- amorphous phase of SiO₂, one H2O molecule, at one cell's lowest site, centred 1.93 Å from the nearest atom of the undisturbed glass, closest contact H to O 1.65 Å: PBE0-D3(BJ) on r2SCAN+rVV10 geometries (remark: not checked against measurements; a learned potential made the glass) dissolution energy (referenced to the free gas, negative if favorable) -0.43 eV
- amorphous In2O3, O atom (bonded to 4 In at 2.18 to 2.37 Å), defect-free, quenched sample 4: DFT (r2SCAN) (remark: such values missed their lab check; a learned potential made the glass) ¹⁷O quadrupolar coupling constant C_Q 3.42 MHz, quadrupole asymmetry parameter η 0.65
- Cl-covered Pd(110) at a coverage of 7.0 Cl atoms/nm², starting from the clean surface, 0.86 nm² cell: rev-vdW-DF2//r2SCAN+rVV10 (remark: its electronic state is in doubt; r2SCAN+rVV10 missed its lab check on level shifts; r2SCAN+rVV10's magnetism here may be an artefact) surface work function 5.99 eV, ΔΦ relative to the unmodified surface 0.95 eV
- isolated neutral Ni–Hf diatomic system, lowest electronic state found, spin-unrestricted: scalar-relativistic Hartree-Fock (remark: unlike r2SCAN's) number of unpaired electrons (nα − nβ) at r = 1.6 Å 0.00, number of unpaired electrons (nα − nβ) at r = 1.8 Å 0.00
- pristine surface of amorphous InGaZnO₄, Zn atom (bonded to 2 C, and to O and Zn of the surface) of intact adsorbed ZnMe2, coverage 0.86 per nm²: r2SCAN ΔSCF on r2SCAN+rVV10 geometries (remark: its lab check passed, but had no case like this; one small patch, and a learned potential made the glass; its calibration, in a metal, may not carry over; at best metastable, as a reacted form is lower) EB(Zn 2p3/2) (adsorbate-free surface E_vac = 0, calibrated to one experimental line) 1028.05 eV
- a-InGaZnO (In:Ga:Zn = 5:1:6), H atom (neighbours Zn at 1.70 Å (which has 4 O), In at 2.28 Å (4 O); nearest O at 2.39 and 2.46 Å) with the most spin in its sphere at interstitial H (charge 0; as H on metal; nearest metals Zn at 1.7 Å, In at 2.3 Å, In at 2.5 Å, In at 3.1 Å and Zn at 3.2 Å): DFT (r2SCAN) (remark: a learned potential made the glass; the structure isn't a minimum in HSE06; this form is never the stable one in HSE06) ¹H isotropic hyperfine coupling constant 754 MHz, ¹H hyperfine interaction along the principal axis of weakest coupling 752 MHz, principal ¹H hyperfine coupling constant of intermediate magnitude 753 MHz, principal value of A(¹H) with the largest magnitude 756 MHz
- α-Al₂O₃ (R3̄c), carbon-hydrogen pair (C_O–Hᵢ), charge +1, C1 symmetry: PBEsol at r2SCAN's lattice bond length r(C–H) in the defect centre 1.095 Å
- H₂SO₄-induced splitting of MoO₂(OH)-OMoO₂OH (MoO₃ model cluster) at its Mo–O bond under aqueous conditions, 3 further explicit waters, etchant at 1 mol/L, its parts already together, a path on which the metal first binds the new group: LC-ωPBE-D3(BJ)/SMD//B3LYP-D4 (remark: this method missed its lab check; no saddle was found, so a constrained structure stands in for it; in ωB97M-V/SMD it lies below a neighboring minimum, so is no barrier from that side; includes the metal's uptake of water; the metal may hold too few waters; forms with a further bridge, which can be much lower, were left out) free energy of the second transition state (Mo–O bond breaking) relative to the isolated reactants at 25 °C 33.3 kJ/mol
- Si(110), with one H on each top Si atom, then modified (added H: 4.8 per nm²), recoil ejection of SiH3 from the surface, kick along the outward normal to the group SiH3 as a whole, which has 1 Si-Si bond to the surface and whose Si lies 0.97 Å below the highest atom, 1.25 nm² cell at 0 K: PBEsol on r2SCAN geometries (remark: the same calculation in r2SCAN missed its lab check on differences between elements' cohesive energies) unrelaxed binding energy of SiH₃ (cost of removal as a neutral unit, all atoms fixed) 3.05 eV
- electron-impact cracking of ZnCl(OSiH₃) gas to ZnCl⁺ + SiH₃O + 2e⁻: CCSD(T)//ωB97X-D3(BJ) (remark: not checked against measurements) thermochemical threshold at 0 K 13.48 eV
- unsupported (110) nanosheet comprising 2 cationic layers of t-Hf₀.₅Zr₀.₅O₂ (P42/nmc), indexed on a 3.6 × 3.6 × 5.2 Å cell, Hf and Zr in alternate planes, in-plane lattice relaxed, with areas as cut, bare, held to its symmetry: one-shot HSE06 on r2SCAN+rVV10 orbitals and geometries (remark: not checked against measurements) energy of the uncleaved crystal above the bulk monoclinic phase (space group P21/c) 125.9 meV per cation
- bare Ru(0001), inhibitor layer of phenylphosphonic acid (bound by PhPO3H2 → PC6H6O3* + ½ H2), 1.57 nm² cell: rev-vdW-DF2//r2SCAN+rVV10 (remark: r2SCAN+rVV10 missed its lab check on layers' densities and losses) maximum coverage before sites run out or added molecules gain over 2.0 eV less than the first 1.9 molecules per nm²
- non-crystalline Ga-Zn oxide of metal composition Ga:Zn = 5:1, Ga atom (neighbours O at 1.85, 1.86, 1.91 and 1.96 Å; nearest metal Ga at 2.78 Å; 1.59 Å from the defect) at an O vacancy (charge +1; the missing O was bonded to 2 Ga and 1 Zn; nearest metals Ga at 1.6 Å, Ga at 1.7 Å, Zn at 2.2 Å, Ga at 2.9 Å and Ga at 3.2 Å): DFT (r2SCAN) (remark: a learned potential made the glass; this form is never the stable one in HSE06) integrated s spin density within the atom's PAW sphere 0.044 electrons, atomic p spin population (PAW sphere) 0.045 electrons, net spin of d character in the atom's projector augmented-wave sphere 0.013 electrons
- polar orthorhombic (Pca21) ZrO2 with Al on 12.5% of the cation sites and F on 6.25% of the anion sites, stress-free, one quasi-random Zr28Al4O60F4 cell: r2SCAN+rVV10 (remark: the polar phase is strongly distorted; a more distorted form of the stress-free polar phase is lower) mass density 5.685 g/cm³, effective polar phonon frequency 257 cm-1
- ZrO₂(1̄11) (monoclinic, fluorinated surface, 18.0 F/nm²), ligand transfer F* + HBr → Br* + HF, which hands Br to a top Zr atom (originally bonded to 5 F and 3 O), 1.33 nm² cell: HSE06-D3(BJ)//r2SCAN+rVV10 (remark: not checked against measurements; the starting site has a lower form; the surface is metastable, as it has a lower form) E_ads before reaction (negative = bound) -0.40 eV
- reaction of SiF(OSiH₃)₃ with NH₂OH in water to give SiF(ONH₂)(OSiH₃)₂ and SiH₃(OH), undissociated molecules at 1 mol/L in pure water, no explicit solvent: r2SCAN-D4/SMD//B3LYP-D4 (remark: checked against only a few measurements) free energy of reaction ΔGr (T = 25 °C) 18.4 kJ/mol
- organosilicate glass (SiCOH) with CH3/Si = 2/3 (Si₂₇C₁₈O₄₅H₅₄ model), reaction Si-O + NH3 → Si-NH2 + H-O of one molecule with one Si-O bond, at one 1.63 Å bond picked for a low transition state, with the attacked Si bonded to 4 O, and the leaving O to 2 Si at an angle of 126° to the bond, at the transition state: r2SCAN+rVV10 (remark: the glass is a bond-switching model) net atomic charge on the attacked Si (Bader) 3.22 e, partial charge (Bader) on the leaving O -1.54 e, AIM charge on the nitrogen atom from the reactant molecule -1.50 e, net Bader charge on the transferring H 0.57 e
- nitrided SiO₂ on the (0001) and (000-1) faces of 4H-SiC, O atom (bonded to 2 Si at 1.66 Å with an angle of 118°; 2.6 Å from the defect's centre; 0.9 Å into the amorphous SiO2 from the interface at the Si face (0001) of 4H-SiC) at an O vacancy (charge 0; 0.9 Å into the amorphous SiO2 from the interface at the Si face (0001) of 4H-SiC) in a stack: hybrid DFT (HSE06) (remark: one small model of the interface) oxygen partial atomic charge (IAO scheme, ground state) -0.89 e
- I adsorbed on the Al/Ni-terminated (110) surface of NiAl with 7.5 preadsorbed Cl atoms per nm², 0.94 nm² cell: rev-vdW-DF2 (remark: this method missed its lab check on clean surfaces) energy of adsorption (negative = exothermic) -2.73 eV, shift in adsorption energy vs. the clean surface (positive if weaker) 0.01 eV
- a-InGaZnO (In:Ga:Zn = 4:2:3), O atom (neighbours Ga at 1.83 Å (which has 4 O), Zn at 2.11 Å (5 O), In at 2.18 Å (5 O), In at 2.32 Å (5 O); 3.04 Å from the defect) at an O vacancy holding one H (charge -1; as H on metal; the missing O was bonded to 2 In and 1 Zn; nearest metals In at 1.7 Å, In at 2.1 Å, Zn at 2.1 Å, In at 3.4 Å and In at 3.5 Å): LAK on r2SCAN geometries (remark: such values missed their lab check; a learned potential made the glass; metals trap two of the electrons, and in HSE06 such forms are almost never as stable as charge +1) ¹⁷O quadrupolar coupling constant C_Q 3.08 MHz, quadrupole asymmetry parameter η 0.50
- interstitial F in amorphous In-Ga-Zn oxide (In:Ga:Zn = 1:3:2), at a site where it rests at charge -1 as a fluoride ion, with F bonded to Ga at 2.01 Å, Zn at 2.10 Å, Fermi level at the conduction band minimum, against ½F2: hybrid DFT (HSE06) (remark: a learned potential made the glass; not checked against measurements; one site in one model) ΔEf (charge -1) -3.09 eV
- a-InGaZnO (In:Ga:Zn = 1:1:2), Zn atom (bonded to 4 O; to 5 O without the defect; 2.04 Å from the defect) at an O vacancy (charge 0; the missing O was bonded to 1 Ga and 3 Zn; nearest metals Ga at 1.4 Å, Zn at 1.7 Å, Zn at 2.0 Å, Zn at 2.2 Å and In at 2.9 Å): LAK on r2SCAN geometries (remark: such values missed their lab check; a learned potential made the glass) ⁶⁷Zn quadrupolar coupling constant C_Q -28.3 MHz
- gas-phase reaction SiH3F → SiHF + H2: RPBE//PBE0-D3(BJ) (remark: not checked against measurements) enthalpy of reaction at 298 K 180.5 kJ/mol
- reaction C₂H₂* + O* → CHC* + OH* on the Co(0001) surface: RPBE//rev-vdW-DF2 transition-state energy relative to the separately adsorbed reactants 1.48 eV